MS-B86bl run on HfZrVSe6 (space group R3) (remark: doubtful: it includes the strain energy of another functional's geometry) finished: energy of mixing from Zr2VSe6 and Hf2VSe6 in the R-3 structure = 4.311 meV/atom